First-principles data

| Formula | System | Functional | Remark | Result |
|---|---|---|---|---|
| shorted capacitor of polar (Pca21) Hf0.5Zr0.5O2 (001) on Ti-ended TiN(111) and under W(110) | 8 cation planes thick, ordered alloy, rock-salt TiN and bcc W strained to fit the film, abrupt single-domain model, polarization counted from cubic fluorite, at the top electrode | PBEsol on r2SCAN+rVV10 geometries | the same calculation in r2SCAN+rVV10 missed its lab check; includes any change in the interface's bonding | ΔΦB for electrons (P away from electrode − P toward electrode) -0.49 eV |
| tetragonal P4mm BaTiO3(001) ferroelectric capacitor with Au(001) electrodes under short-circuit boundary conditions | 17 cation planes thick, ending in BaO, fcc Au strained to fit the film, abrupt single-domain model | r2SCAN+rVV10 | this method missed its lab check; includes any change in the interface's bonding | ΔΦB for electrons (P away from electrode − P toward electrode) 0.49 eV; thick-film-scaled change in the interfacial barrier EC − EF on ferroelectric switching (P away from minus toward the electrode) 0.61 eV; effective screening length λ_eff 0.079 Å |
| a shorted capacitor of wurtzite Al0.75Sc0.25N (0001) between Si-ended NiSi2(111) electrodes | 8 cation planes thick, ordered alloy with zigzag chains of the rarer cation, fluorite-type NiSi2 strained to fit the film, abrupt single-domain model | r2SCAN+rVV10 | this method missed its lab check; includes any change in the interface's bonding | ΔΦB for electrons (P away from electrode − P toward electrode) 0.08 eV; thick-film-scaled change in the interfacial barrier EC − EF on ferroelectric switching (P away from minus toward the electrode) 0.08 eV; effective screening length λ_eff 0.003 Å |
| short-circuited Ru(0001)/Hf0.5Zr0.5O2(111)/Ru(0001) capacitor with a polar Pca2_1 film | 6 cation planes thick, ordered alloy, hcp Ru strained to fit the film, abrupt single-domain model, polarization counted from cubic fluorite, with W in place of all the outermost cations and 1 O added for each outermost cation at its top interface, at the bottom electrode | LDA on r2SCAN+rVV10 geometries | the same calculation in r2SCAN+rVV10 missed its lab check; includes any change in the interface's bonding | ΔΦB for electrons (P away from electrode − P toward electrode) -0.19 eV |
| (001)-oriented SrMoO3/P4mm-BaTiO3/SrMoO3 heterostructure with SrO-terminated electrodes under short-circuit boundary conditions | single-domain TiO2-terminated slab, 17 cation layers thick, cubic perovskite SrMoO3 constrained to the slab's in-plane lattice, abrupt contacts | spin-polarized r2SCAN+rVV10 on geometries relaxed without spin | the same calculation in r2SCAN+rVV10 missed its lab check; carriers spilled into the film in r2SCAN+rVV10, so barriers and fields reflect a pinned band edge, not the interface; includes any change in the interface's bonding | ΔΦB for electrons (P away from electrode − P toward electrode) 0.42 eV |
| tetragonal P4mm PbTiO3(001) slab between two Ir-terminated IrAl(001) contacts held at the same potential | TiO2-terminated film of 17 cation planes, IrAl electrodes (CsCl structure) coherently strained to the film, sharp interfaces, monodomain | RPBE on r2SCAN+rVV10 geometries | the same calculation in r2SCAN+rVV10 missed its lab check; the electrode is strained by up to 8.3%; carriers spilled into the film in r2SCAN+rVV10, so barriers and fields reflect a pinned band edge, not the interface; includes any change in the interface's bonding | ΔΦB for electrons (P away from electrode − P toward electrode) 0.81 eV |
| a shorted capacitor of wurtzite Al0.67Sc0.33N (0001) between Zr(0001) electrodes | 8 cation planes thick, ordered alloy with zigzag chains of the rarer cation, hcp Zr strained to fit the film, single domain | TASK on r2SCAN+rVV10 geometries | the same calculation in r2SCAN+rVV10 missed its lab check; an interface reacted; includes any change in the interface's bonding | ΔΦB for electrons (P away from electrode − P toward electrode) -0.02 eV |
| ferroelectric orthorhombic (Pca2_1) Hf0.5Zr0.5O2(111) sandwiched between short-circuited V(111) electrodes | 6 cation layers thick, ordered alloy, bcc V strained to match the film, abrupt interfaces, single domain, polarization referenced to cubic fluorite | PBEsol with a finer k-mesh on r2SCAN+rVV10 geometries | the same calculation in r2SCAN+rVV10 missed its lab check; an electrode reconstructed; includes any change in the interface's bonding | ΔΦB for electrons (P away from electrode − P toward electrode) -0.17 eV |
| short-circuited TaC(111)/wz-Al0.75Sc0.25N(0001)/TaC(111) heterostructure with each electrode terminated by its C plane | ferroelectric: 8 cation layers, single domain, ordering: zigzag minority-cation chains, electrodes: rock-salt TaC strained to the ferroelectric, interfaces: abrupt | r2SCAN+rVV10 | this method missed its lab check; includes any change in the interface's bonding | ΔΦB for electrons (P away from electrode − P toward electrode) -0.76 eV; thick-film-scaled change in the interfacial barrier EC − EF on ferroelectric switching (P away from minus toward the electrode) -0.73 eV; effective screening length λ_eff -0.027 Å |
| wurtzite AlN(0001) film sandwiched between two Al(110) electrodes under short-circuit boundary conditions | 8 cation layers thick, fcc Al strained to match the film, abrupt interfaces, single domain | PBEsol with a finer k-mesh on r2SCAN+rVV10 geometries | the same calculation in r2SCAN+rVV10 missed its lab check; includes any change in the interface's bonding | ΔΦB for electrons (P away from electrode − P toward electrode) -0.04 eV |
| (001)-oriented SrMoO3/P4mm-PbTiO3/SrMoO3 heterostructure with SrO-terminated electrodes under short-circuit boundary conditions | single-domain TiO2-terminated slab, 17 cation layers thick, cubic perovskite SrMoO3 constrained to the slab's in-plane lattice, abrupt contacts | r2SCAN+rVV10 | this method missed its lab check; sensitive to the k-mesh; carriers spilled into the film in r2SCAN+rVV10, so barriers and fields reflect a pinned band edge, not the interface; includes any change in the interface's bonding | ΔΦB for electrons (P away from electrode − P toward electrode) 1.13 eV; thick-film-scaled change in the interfacial barrier EC − EF on ferroelectric switching (P away from minus toward the electrode) 1.60 eV; effective screening length λ_eff 0.077 Å |
| a shorted capacitor of tetragonal (P4mm) BaTiO3 (001) between TiC(001) electrodes | 16 cation planes thick, ending in TiO2 below and BaO above, rock-salt TiC strained to fit the film, abrupt single-domain model, at the top electrode | TASK on r2SCAN+rVV10 geometries | the same calculation in r2SCAN+rVV10 missed its lab check; the electrode is strained by up to 8.2%; sensitive to the k-mesh; carriers spilled into the film in r2SCAN+rVV10, so barriers and fields reflect a pinned band edge, not the interface; includes any change in the interface's bonding | ΔΦB for electrons (P away from electrode − P toward electrode) -0.57 eV |
| FE PbTiO3 (tetragonal, P4mm, (001) orientation) contacted on both sides by VN(001) electrodes shorted together | 17 cation planes thick, ending in PbO, rock-salt VN strained to fit the film, abrupt single-domain model | spin-polarized r2SCAN+rVV10 on geometries relaxed without spin | the same calculation in r2SCAN+rVV10 missed its lab check; the electrode is strained by up to 5.3%; carriers spilled into the film in r2SCAN+rVV10, so barriers and fields reflect a pinned band edge, not the interface; includes any change in the interface's bonding | ΔΦB for electrons (P away from electrode − P toward electrode) -0.07 eV |
| tetragonal P4mm PbTiO3(001) ferroelectric capacitor with Pt(001) electrodes under short-circuit boundary conditions | 17 cation planes thick, ending in PbO, fcc Pt strained to fit the film, abrupt single-domain model | RPBE on r2SCAN+rVV10 geometries | the same calculation in r2SCAN+rVV10 missed its lab check; includes any change in the interface's bonding | ΔΦB for electrons (P away from electrode − P toward electrode) 0.40 eV |
| ferroelectric orthorhombic (Pca2_1) Hf0.5Zr0.5O2(001) sandwiched between short-circuited W(001) electrodes | 8 cation layers thick, ordered alloy, bcc W strained to match the film, abrupt interfaces, single domain, polarization referenced to cubic fluorite | TASK on r2SCAN+rVV10 geometries | the same calculation in r2SCAN+rVV10 missed its lab check; the electrode is strained by up to 5.2%; includes any change in the interface's bonding | ΔΦB for electrons (P away from electrode − P toward electrode) -0.24 eV |
| (001)-oriented SrRuO3/P4mm-PbTiO3/SrRuO3 heterostructure with SrO-terminated electrodes under short-circuit boundary conditions | single-domain TiO2-terminated slab, 21 cation layers thick, cubic perovskite SrRuO3 constrained to the slab's in-plane lattice, abrupt contacts | RPBE on r2SCAN+rVV10 geometries | the same calculation in r2SCAN+rVV10 missed its lab check; sensitive to spin; carriers spilled into the film in r2SCAN+rVV10, so barriers and fields reflect a pinned band edge, not the interface; includes any change in the interface's bonding | ΔΦB for electrons (P away from electrode − P toward electrode) 1.52 eV |
| ferroelectric orthorhombic (Pca2_1) Hf0.5Zr0.5O2(111) sandwiched between short-circuited Cr(111) electrodes | 6 cation layers thick, ordered alloy, bcc Cr strained to match the film, abrupt interfaces, single domain, polarization referenced to cubic fluorite | PBEsol on r2SCAN+rVV10 geometries | the same calculation in r2SCAN+rVV10 missed its lab check; the electrode is strained by up to 6.0%; sensitive to spin; includes any change in the interface's bonding | ΔΦB for electrons (P away from electrode − P toward electrode) -0.36 eV |
| wurtzite AlN(0001) film sandwiched between two Ir(110) electrodes under short-circuit boundary conditions | 8 cation layers thick, fcc Ir strained to match the film, abrupt interfaces, single domain | r2SCAN+rVV10 | this method missed its lab check; includes any change in the interface's bonding | ΔΦB for electrons (P away from electrode − P toward electrode) 0.54 eV; thick-film-scaled change in the interfacial barrier EC − EF on ferroelectric switching (P away from minus toward the electrode) 0.55 eV; effective screening length λ_eff 0.018 Å |
| thin-film AlN(0001) capacitor (wurtzite phase, VO2-terminated SrVO3(001) electrodes, short-circuited) | single-domain ferroelectric 8 cation planes thick, misfit taken up by straining cubic perovskite SrVO3, abrupt interfaces | RPBE on r2SCAN+rVV10 geometries | the same calculation in r2SCAN+rVV10 missed its lab check; an electrode reconstructed; sensitive to spin; includes any change in the interface's bonding | ΔΦB for electrons (P away from electrode − P toward electrode) 1.56 eV |
| a shorted capacitor of wurtzite AlN (0001) between VN(110) electrodes | 8 cation planes thick, rock-salt VN strained to fit the film, abrupt single-domain model | r2SCAN+rVV10 | this method missed its lab check; the electrode is strained by up to 7.3%; an electrode reconstructed; includes any change in the interface's bonding | ΔΦB for electrons (P away from electrode − P toward electrode) 0.51 eV; thick-film-scaled change in the interfacial barrier EC − EF on ferroelectric switching (P away from minus toward the electrode) 0.52 eV; effective screening length λ_eff 0.017 Å |
| short-circuited Co(0001)/Hf0.5Zr0.5O2(111)/Co(0001) capacitor with a polar Pca2_1 film | 6 cation layers, ordered alloy, hcp Co strained to match the film, abrupt interfaces, single domain, polarization referenced to cubic fluorite | PBEsol on r2SCAN+rVV10 geometries | the same calculation in r2SCAN+rVV10 missed its lab check; includes any change in the interface's bonding | ΔΦB for electrons (P away from electrode − P toward electrode) 0.01 eV |
| a shorted capacitor of tetragonal (P4mm) BaTiO3 (001) between RuO2-ended SrRuO3(001) electrodes | 25 cation planes thick, ending in BaO, cubic perovskite SrRuO3 strained to fit the film, abrupt single-domain model | r2SCAN+rVV10 | this method missed its lab check; sensitive to spin; a band edge is near the Fermi level in r2SCAN+rVV10, so carriers may spill into the film; includes any change in the interface's bonding | ΔΦB for electrons (P away from electrode − P toward electrode) 0.91 eV; thick-film-scaled change in the interfacial barrier EC − EF on ferroelectric switching (P away from minus toward the electrode) 1.22 eV; effective screening length λ_eff 0.157 Å |
| FE ZrO2(001) (Pca2_1) between Si-terminated NiSi2(001) plates with no voltage across them | 8-cation-layer film, CaF2-type NiSi2 electrodes strained to the film's lattice, monodomain, sharp interfaces, polarization referenced to the cubic fluorite phase | LDA on r2SCAN+rVV10 geometries | the same calculation in r2SCAN+rVV10 missed its lab check; the electrode is strained by up to 5.8%; an electrode reconstructed; includes any change in the interface's bonding | ΔΦB for electrons (P away from electrode − P toward electrode) 0.04 eV |
| wurtzite Al0.67Sc0.33N(0001) film sandwiched between two Al(001) electrodes under short-circuit boundary conditions | single-domain film of 8 cation layers, minority cations ordered in zigzag chains, sharp interfaces, fcc Al electrodes strained to the film lattice | PBEsol with a finer k-mesh on r2SCAN+rVV10 geometries | the same calculation in r2SCAN+rVV10 missed its lab check; an electrode reconstructed; includes any change in the interface's bonding | ΔΦB for electrons (P away from electrode − P toward electrode) -0.52 eV |